a collision-limit estimate on r²SCAN-D4//PBE0-D3(BJ) run on gas-phase reaction HfCl3(NCO) → HfCl3 + NCO (remark: not checked against measurements) finished: log10 of an upper bound on the high-pressure rate constant in s⁻¹ (200 °C) = -37.8, log10 of an upper bound on the high-pressure rate constant in s⁻¹ (300 °C) = -28.0, log10 of an upper bound on the high-pressure rate constant in s⁻¹ (400 °C) = -21.1
a collision-limit estimate on CCSD(T)//PBE0-D3(BJ) run on the gas-phase reaction TeF2 → TeF + F (remark: not checked against measurements; spin-orbit coupling is treated only roughly) finished: log10 of an upper bound on the high-pressure rate constant in s⁻¹ (200 °C) = -22.6, log10 of an upper bound on the high-pressure rate constant in s⁻¹ (300 °C) = -15.9, log10 of an upper bound on the high-pressure rate constant in s⁻¹ (400 °C) = -11.1
a collision-limit estimate on PBE0-D3(BJ) run on the gas-phase reaction AlMe3(CO) → AlMe3 + CO (remark: not checked against measurements; at the collision or kT/h limit) finished: log10 of an upper bound on the high-pressure rate constant in s⁻¹ (200 °C) = 13.0
a collision-limit estimate on ωB97M(2)//PBE0-D3(BJ) run on gas-phase reaction ZrCp(OEt)3 → ZrCp(OEt)2 + OEt (remark: not checked against measurements) finished: log10 of an upper bound on the high-pressure rate constant in s⁻¹ (200 °C) = -29.1, log10 of an upper bound on the high-pressure rate constant in s⁻¹ (300 °C) = -20.4, log10 of an upper bound on the high-pressure rate constant in s⁻¹ (400 °C) = -14.3
a collision-limit estimate on ωB97M-V//PBE0-D3(BJ) run on gas-phase reaction SnCl4(PMe3) → SnCl4 + PMe3 (remark: not checked against measurements) finished: log10 of an upper bound on the high-pressure rate constant in s⁻¹ (200 °C) = 9.3, log10 of an upper bound on the high-pressure rate constant in s⁻¹ (300 °C) = 10.8, log10 of an upper bound on the high-pressure rate constant in s⁻¹ (400 °C) = 11.9
a collision-limit estimate on ωB97M(2)//PBE0-D3(BJ) run on gas-phase reaction Ge(iPrCp)2 → Ge(iPrCp) + iPrCp (remark: not checked against measurements) finished: log10 of an upper bound on the high-pressure rate constant in s⁻¹ (200 °C) = -9.6, log10 of an upper bound on the high-pressure rate constant in s⁻¹ (300 °C) = -4.1, log10 of an upper bound on the high-pressure rate constant in s⁻¹ (400 °C) = -0.3
a collision-limit estimate on ωB97M(2)//PBE0-D3(BJ) run on gas-phase reaction [AlEt3]2 → 2 AlEt3 (remark: not checked against measurements) finished: log10 of an upper bound on the high-pressure rate constant in s⁻¹ (200 °C) = 11.0, log10 of an upper bound on the high-pressure rate constant in s⁻¹ (300 °C) = 12.5
a collision-limit estimate on r²SCAN-D4//PBE0-D3(BJ) run on gas-phase reaction Si(allyl)Me3 → SiMe3 + allyl (remark: not checked against measurements) finished: log10 of an upper bound on the high-pressure rate constant in s⁻¹ (200 °C) = -12.5, log10 of an upper bound on the high-pressure rate constant in s⁻¹ (300 °C) = -7.0, log10 of an upper bound on the high-pressure rate constant in s⁻¹ (400 °C) = -3.2
a collision-limit estimate on ωB97M(2)//PBE0-D3(BJ) run on gas-phase reaction ZrCl3(OiPr) → ZrCl3 + OiPr (remark: not checked against measurements) finished: log10 of an upper bound on the high-pressure rate constant in s⁻¹ (200 °C) = -36.9, log10 of an upper bound on the high-pressure rate constant in s⁻¹ (300 °C) = -27.2, log10 of an upper bound on the high-pressure rate constant in s⁻¹ (400 °C) = -20.4
a collision-limit estimate on r²SCAN-D4//PBE0-D3(BJ) run on the gas-phase reaction Pt(dmp)2 → Pt(dmp) + dmp, dmp: 3-dimethylaminopropyl (remark: not checked against measurements) finished: log10 of an upper bound on the high-pressure rate constant in s⁻¹ (200 °C) = -20.6, log10 of an upper bound on the high-pressure rate constant in s⁻¹ (300 °C) = -13.0, log10 of an upper bound on the high-pressure rate constant in s⁻¹ (400 °C) = -7.6
a collision-limit estimate on r²SCAN-D4//PBE0-D3(BJ) run on the gas-phase reaction InH2Br → InH2 + Br (remark: not checked against measurements) finished: log10 of an upper bound on the high-pressure rate constant in s⁻¹ (200 °C) = -23.4, log10 of an upper bound on the high-pressure rate constant in s⁻¹ (300 °C) = -16.5, log10 of an upper bound on the high-pressure rate constant in s⁻¹ (400 °C) = -11.7
a collision-limit estimate on ωB97M(2)//PBE0-D3(BJ) run on gas-phase reaction Zr(NCO)4 → Zr(NCO)3 + NCO (remark: not checked against measurements) finished: log10 of an upper bound on the high-pressure rate constant in s⁻¹ (200 °C) = -35.8, log10 of an upper bound on the high-pressure rate constant in s⁻¹ (300 °C) = -26.2, log10 of an upper bound on the high-pressure rate constant in s⁻¹ (400 °C) = -19.4